Computed values

PET-OMat-S (machine-learned potential) gives Mg2CoAl (P6_3/mmc, hexagonal) (at the lattice parameters of Mg2PtAl) a G_Hill of 28.70 GPa, a Hill-averaged Young's modulus of 73.21 GPa, a single-crystal elastic constant C11 of 96.18 GPa, a single-crystal elastic constant C12 of 48.87 GPa, a single-crystal elastic constant C13 of 34.07 GPa and a single-crystal elastic constant C33 of 72.37 GPa.
PET-OMat-S (machine-learned potential) gives FeRh2Ga3 (P4/mmm, tetragonal) a G_Hill of 78.10 GPa, a Hill-averaged Young's modulus of 204.3 GPa, a single-crystal elastic constant C11 of 279.6 GPa, a single-crystal elastic constant C12 of 122.5 GPa, a single-crystal elastic constant C13 of 125.2 GPa and a single-crystal elastic constant C33 of 288.6 GPa.
MACE-MPA-0 (machine-learned potential) predicts that Y2PdGe (P21/m) has a G_Hill of 30.70 GPa, a Hill-averaged Young's modulus of 81.05 GPa, a Poisson's ratio (Hill) of 0.320, a longitudinal sound velocity vl (polycrystalline) of 4.247 km s⁻¹, a polycrystalline transverse sound velocity of 2.184 km s⁻¹ and a θD from elastic constants of 256.0 K.
PET-OMat-S (machine-learned potential) gives Sc5Ag4Sn (P4/mmm, tetragonal) (at the lattice parameters of Sc5Ag4Al) a G_Hill of 22.79 GPa, a Hill-averaged Young's modulus of 62.90 GPa, a single-crystal elastic constant C11 of 96.29 GPa, a single-crystal elastic constant C12 of 82.79 GPa, a single-crystal elastic constant C13 of 82.40 GPa and a single-crystal elastic constant C33 of 100.3 GPa.
PBEsol gives Na2GeN2 (C2/m, monoclinic) a G_Hill of 14.26 GPa, a Hill-averaged Young's modulus of 38.24 GPa, a Poisson's ratio (Hill) of 0.341, a longitudinal sound velocity vl (polycrystalline) of 4.430 km s⁻¹ and a polycrystalline transverse sound velocity of 2.177 km s⁻¹.
MACE-MPA-0 (machine-learned potential) gives SbNO (Cc, monoclinic) a G_Hill of 10.83 GPa, a Hill-averaged Young's modulus of 29.01 GPa, a Poisson's ratio (Hill) of 0.339, a longitudinal sound velocity vl (polycrystalline) of 3.488 km s⁻¹, a polycrystalline transverse sound velocity of 1.721 km s⁻¹ and a θD from elastic constants of 202.4 K.
MACE-MPA-0 (machine-learned potential) gives HfTiV2Pd12 (I4/mmm, tetragonal) a G_Hill of 92.83 GPa, a Hill-averaged Young's modulus of 237.5 GPa, a single-crystal elastic constant C11 of 315.2 GPa, a single-crystal elastic constant C12 of 89.94 GPa, a single-crystal elastic constant C13 of 133.4 GPa and a single-crystal elastic constant C33 of 267.9 GPa.
PBEsol predicts that Li2CdGeS4 (I-42m, tetragonal) has a G_Hill of 17.27 GPa, a Hill-averaged Young's modulus of 45.85 GPa, a single-crystal elastic constant C11 of 64.91 GPa, a single-crystal elastic constant C12 of 45.32 GPa and a single-crystal elastic constant C13 of 34.03 GPa.
PET-MAD-S 1.6 (machine-learned potential) gives Ti2ZrTaW4Si4 (Amm2, orthorhombic) a G_Hill of 115.8 GPa, a Hill-averaged Young's modulus of 291.6 GPa, a Poisson's ratio (Hill) of 0.259, a longitudinal sound velocity vl (polycrystalline) of 5.652 km s⁻¹, a polycrystalline transverse sound velocity of 3.223 km s⁻¹ and a θD from elastic constants of 431.5 K.
SevenNet-l3i5 (machine-learned potential) gives Zr2Co3Ni (R-3m) a G_Hill of 50.47 GPa, a Hill-averaged Young's modulus of 138.2 GPa, a single-crystal elastic constant C11 of 256.4 GPa, a single-crystal elastic constant C12 of 142.1 GPa, a single-crystal elastic constant C13 of 133.0 GPa and a single-crystal elastic constant C33 of 252.7 GPa.
PET-OMAD-S (machine-learned potential) gives LiScInAl (Pmmm, orthorhombic) (remark: doubtful: it relaxed to a cell whose proportions differ from the given one's by over 8%) a G_Hill of 27.68 GPa, a Hill-averaged Young's modulus of 71.33 GPa, a Poisson's ratio (Hill) of 0.288, a longitudinal sound velocity vl (polycrystalline) of 4.694 km s⁻¹, a polycrystalline transverse sound velocity of 2.560 km s⁻¹ and a θD from elastic constants of 318.4 K.
r2SCAN gives K3TeO3F3 (R3, rhombohedral) a G_Hill of 17.27 GPa, a Hill-averaged Young's modulus of 44.99 GPa, a single-crystal elastic constant C11 of 69.74 GPa, a single-crystal elastic constant C12 of 34.70 GPa and a single-crystal elastic constant C13 of 26.76 GPa.